First-principles data

Crystal, System, Method, Remark, Result
Si(001)-(2×1):H with rebonded SB steps, "reaction SiCl4(g) + H* → SiCl3* + HCl(g) (exchange with a surface group; the two bonds swap partners) at a surface Si atom that is rebonded to a step, 4.73 nm² cell", transition-state theory on HSE06-D3(BJ)//r2SCAN+rVV10, not checked against measurements; a lower path may exist, "log10 of the surface reaction rate constant in s⁻¹, starting from the adsorbed state, at 800 °C 4.4; log10 of the surface reaction rate constant in s⁻¹, starting from the adsorbed state, at 1000 °C 5.8"
"Si0.5Ge0.5(100) surface with OH on the Si atom and H on the Ge atom of every dimer, on alternating sides of the dimer row", "etch step (*Ge)(*GeH)(*Si)Si(OH) + HF(g) + HF(g) → (*GeH)(*Si)SiF(OH) + *GeH + HF(g) (HF breaking the Si-Ge back bond, with a second HF as the proton's relay), at the Si that starts bonded to O at 1.66, Si at 2.36, Ge at 2.39 and Ge at 2.47 Å, whose 2.39 Å bond breaks, 1.22 nm² cell", transition-state theory on RPBE//r2SCAN+rVV10, r2SCAN+rVV10 missed its lab check on barriers; one random arrangement of the alloy, "log10 k (k in s⁻¹, reaction from the adsorbed state, 25 °C) -11.2; log10 k (k in s⁻¹, reaction from the adsorbed state, 250 °C) -0.9; log10 k (k in s⁻¹, reaction from the adsorbed state, 600 °C) 4.6"
a-SiO2 with 4.1 OH/nm², "etch step (*O)3SiF + HF(g) + H2O(g) → (*O)2SiF2 + *OH + H2O(g) (HF breaking the Si-O back bond, with H2O as the proton's relay), at a site where one Si atom starts bonded to F at 1.58, O at 1.60, O at 1.61, O at 1.63 Å, 1.45 nm² cell", transition-state theory on r2SCAN+rVV10, "this method missed its lab check on barriers; one patch of a glass that a learned potential made; one site of one small amorphous model; the reference surface relaxed to a lower form; the surface is metastable, as it has a lower form", "log10 of the surface reaction rate constant in s⁻¹ at 25 °C, from the adsorbed state -2.4; log10 of the surface reaction rate constant in s⁻¹ at 250 °C, from the adsorbed state 3.4; log10 of the surface reaction rate constant in s⁻¹ at 600 °C, from the adsorbed state 6.4"
β-Si3N4(0001) surface with 6.0 NH2/nm² and 6.0 NH/nm², "reaction N-H* + SiH2(NHtBu)2 → N-SiH(NHtBu)2* + H2 (first ligand exchange), 1.50 nm² cell", transition-state theory on HSE06-D3(BJ)//r2SCAN+rVV10 with a ωB97M-V cluster correction, r2SCAN+rVV10 missed its lab check on barriers; a higher saddle may lie on the way, base-10 logarithm of the forward reaction rate constant (s⁻¹) from the adsorbed complex at 100 °C -6.0; base-10 logarithm of the forward reaction rate constant (s⁻¹) from the adsorbed complex at 200 °C -2.2; base-10 logarithm of the forward reaction rate constant (s⁻¹) from the adsorbed complex at 300 °C 0.3; base-10 logarithm of the forward reaction rate constant (s⁻¹) from the adsorbed complex at 400 °C 2.0
amorphous HfO2 (6.7 F nm⁻²), "ligand transfer F* + Ga(NMe2)3 → NMe2* + GaF(NMe2)2, which hands NMe2 to a top Hf atom (originally bonded to 5 F and 1 O), 1.19 nm² cell", transition-state theory on r2SCAN+rVV10, "this method missed its lab check on barriers; a higher saddle may lie on the way; a lower path may exist; one patch of a glass that a learned potential made; the products lie above the transition state; the surface is metastable, as it has a lower form", "log10 of the surface reaction rate constant in s⁻¹ at 150 °C, from the adsorbed state -8.7; log10 of the surface reaction rate constant in s⁻¹ at 250 °C, from the adsorbed state -4.5; log10 of the surface reaction rate constant in s⁻¹ at 350 °C, from the adsorbed state -1.6"